Computed values

- (001)-oriented ferroelectric PbZr0.5Ti0.5O3 film (P4mm) sandwiched between short-circuited TiN(001) electrodes, 17 cation planes thick, ending in (Zr,Ti)O2, ordered alloy, rock-salt TiN strained to fit the film, abrupt single-domain model: RPBE on r2SCAN+rVV10 geometries (remark: the same calculation in HSE06 missed its lab check; the electrode is strained by up to 5.5%; carriers spilled into the film in r2SCAN+rVV10, so barriers and fields reflect a pinned band edge, not the interface) electron barrier Φ_e at the interface with negative bound polarization charge 0.21 eV, Schottky barrier for electrons Φ_Bn (P toward the contact) -0.33 eV, hole injection barrier at the electrode from which the polarization points away 2.28 eV, hole barrier Φ_h at the interface with positive bound polarization charge 2.82 eV
- T-phase (P4mm) BaTiO3 (001) layer between two grounded Pt (001) contacts, 17 cation planes thick, ending in BaO, fcc Pt strained to fit the film, abrupt single-domain model, with Ca in place of all the outermost cations at its top interface, polarized away from the top interface, reached by spontaneous reversal from the opposite polarity: PBEsol on r2SCAN+rVV10 geometries (remark: the same calculation in HSE06 missed its lab check) electron barrier Φ_e at the interface with negative bound polarization charge 0.77 eV, Schottky barrier for electrons Φ_Bn (P toward the contact) 0.96 eV, hole injection barrier at the electrode from which the polarization points away 1.06 eV, hole barrier Φ_h at the interface with positive bound polarization charge 0.87 eV